| crystal | space group | case | theory | ΔE_ads(CO) at the HSE06 level [eV] |
|---|---|---|---|---|
| Ag2ScIn2TaS8 | P2221 | (110) surface, slab: large | the study of adsorption in HSE06 (starting from r2SCAN+rVV10's structures) | -0.48 |